Calculated properties

Formula & System & Functional & Remark & Result \\
\hline
Si dangling bond backed by two O and one Si near the SiO$_2$/Si(001) interface (model 2) & 0.9 Å into the amorphous SiO2 from interface 1, total charge 0, reaction: Si-H + H2O → Si-OH + H2 & HISS + transition-state theory with a kT/h prefactor & one path at one site in one model; not checked against measurements & order of magnitude, log10(k/s⁻¹), of the forward rate with zero-point vibrational energy correction at 125 °C -6.5; order of magnitude, log10(k/s⁻¹), of the forward rate with zero-point vibrational energy correction at 400 °C 1.6 \\
dangling bond of O3≡Si• type near the SiO$_2$/Si$_{0.75}$Ge$_{0.25}$(001) interface (Si$_{0.75}$Ge$_{0.25}$ strained to Si) & 3.6 Å into the amorphous SiO2 from interface 2, total charge 0, reaction: Si• + H2 → Si-H + H & LC-ωPBE + transition-state theory with a kT/h prefactor & one path at one site in one model; the same calculation in HSE06 missed its lab check & order of magnitude, log10(k/s⁻¹), of the forward rate with zero-point vibrational energy correction at 125 °C 7.4; order of magnitude, log10(k/s⁻¹), of the forward rate with zero-point vibrational energy correction at 400 °C 9.9 \\
O vacancy in the vicinity of the a-InGaZnO$_4$/a-SiO$_2$ interface (model no. 2) & 1.8 Å into the amorphous SiO2 from interface 1, total charge 0, reaction: Si-Si + H2O → Si-OH + H-Si & HISS + transition-state theory with a kT/h prefactor & one path at one site in one model; the bonds that change differ from those named; may include a change elsewhere in the stack; more than one step, with one saddle converged; not checked against measurements & order of magnitude, log10(k/s⁻¹), of the forward rate with zero-point vibrational energy correction at 125 °C 6.4; order of magnitude, log10(k/s⁻¹), of the forward rate with zero-point vibrational energy correction at 400 °C 9.3; log10 of the ZPE-corrected reverse rate constant in s⁻¹ at 125 °C -26.8; log10 of the ZPE-corrected reverse rate constant in s⁻¹ at 400 °C -10.3 \\
a C dangling bond (backed by three Si) near the interface of SiO2 on the polar faces of 4H-SiC & 0.8 Å into the 4H-SiC from interface 2, the C face, (000-1), of 4H-SiC against SiO2, total charge 0, reaction: C-H → bare C + H in a nearby bond & RPBE + transition-state theory with a kT/h prefactor & one path at one site in one model; the same calculation in HSE06 missed its lab check & order of magnitude, log10(k/s⁻¹), of the forward rate with zero-point vibrational energy correction at 125 °C -28.1; order of magnitude, log10(k/s⁻¹), of the forward rate with zero-point vibrational energy correction at 400 °C -11.1 \\
Si DB backed by three N atoms near the interface of Si$_3$N$_4$ with the polar faces of GaN & 1.0 Å into the amorphous Si3N4 from interface 2, the N face, (000-1), of GaN against Si3N4, total charge 0, reaction: Si• + H2 → Si-H + H & RPBE + transition-state theory with a kT/h prefactor & one path at one site in one model; not checked against measurements & order of magnitude, log10(k/s⁻¹), of the forward rate with zero-point vibrational energy correction at 125 °C 6.9; order of magnitude, log10(k/s⁻¹), of the forward rate with zero-point vibrational energy correction at 400 °C 9.6 \\
a Si dangling bond (backed by three Si) near the interface of HfO2/SiO2 on Si(001) & 0.6 Å into the Si from interface 4, the lower (001) face of Si against SiO2, total charge 0, reaction: Si• + H2 → Si-H + H & HISS + transition-state theory with a kT/h prefactor & one path at one site in one model; the released atom ends up bonded, not free; an end point may not be fully relaxed; more than one step, with one saddle converged; the same calculation in HSE06 missed its lab check & order of magnitude, log10(k/s⁻¹), of the forward rate with zero-point vibrational energy correction at 125 °C 1.2; order of magnitude, log10(k/s⁻¹), of the forward rate with zero-point vibrational energy correction at 400 °C 6.2 \\